Simulation summary

GGA-PBE run on ErIr2Si (erbium iridium silicide) in R-3m finished: formation energy per atom = -0.98 eV/atom
r²SCAN run on Ba7Mn16P16 (barium manganese phosphide) in C2/m finished: formation energy per atom = -0.98 eV/atom
r²SCAN0 run on CrVO4-type AlPO4 finished: formation energy per atom = -2.88 eV/atom [measured: AlPO4 (berlinite, P3121): formation enthalpy -1733.4 kJ/mol (298.15 K)]
r²SCAN+rVV10 run on As3 I8 Y8 in R-3m finished: formation energy per atom = -1.56 eV/atom
r²SCAN+rVV10 run on Cu3 S6 Se2 in R-3 finished: formation energy per atom = -0.06 eV/atom
r²SCAN run on T′-La2PdO4 in I4/mmm finished: formation energy per atom = -2.82 eV/atom
GGA-PBE run on intermetallic LuPdZn in P-62m finished: formation energy per atom = -0.73 eV/atom
GGA-PBE run on C1 Ca1 O3 in Pnma finished: formation energy per atom = -2.26 eV/atom [measured: formation enthalpy -1207.1 kJ/mol (aragonite)]